DFT results

α-cristobalite SiO₂(101) with a single-silanol surface concentration of 4.9 × 10¹⁴ cm⁻², reaction Zn-O-H* + InMe3 → Zn-O-InMe2* + CH4 (next cycle's ligand exchange; following O-H* + ZnMe2 → O-ZnMe* + CH4 and then O-ZnMe* + H2O → O-Zn(OH)* + CH4; the grafted Zn is bonded to one O and one OH of the surface), 1.63 nm² supercell by transition-state theory on RPBE//r2SCAN+rVV10 (remark: r2SCAN+rVV10 missed its lab check on barriers; a lower path may exist) => log_10 r for barrier crossing from the gas phase (r in s⁻¹ per unoccupied site, p = 1 Torr, T = 100 °C) -10.5, log_10 r for barrier crossing from the gas phase (r in s⁻¹ per unoccupied site, p = 1 Torr, T = 200 °C) -8.1, log_10 r for barrier crossing from the gas phase (r in s⁻¹ per unoccupied site, p = 1 Torr, T = 300 °C) -6.5, log_10 r for barrier crossing from the gas phase (r in s⁻¹ per unoccupied site, p = 1 Torr, T = 400 °C) -5.4, base-10 log of the elementary-step rate constant, in s⁻¹, from the adsorbed initial state at 100 °C 0.1, base-10 log of the elementary-step rate constant, in s⁻¹, from the adsorbed initial state at 200 °C 2.8
Ge(111), with one H on each top Ge atom, etch step (*Ge)SiHCl2 + H2O(g) → *GeH + SiHCl2(OH)(g) (H2O breaking the last Si-Ge back bond), 1.25 nm² cell by transition-state theory on r2SCAN+rVV10 (remark: this method missed its lab check on barriers) => common logarithm of the rate in s⁻¹ per empty site for crossing the barrier from the gas at 1 Torr and 25 °C -16.0, common logarithm of the rate in s⁻¹ per empty site for crossing the barrier from the gas at 1 Torr and 250 °C -8.3, common logarithm of the rate in s⁻¹ per empty site for crossing the barrier from the gas at 1 Torr and 600 °C -4.0, log base 10 of the per-second reaction rate constant of the adsorbed species at 25 °C -10.1, log base 10 of the per-second reaction rate constant of the adsorbed species at 250 °C -1.4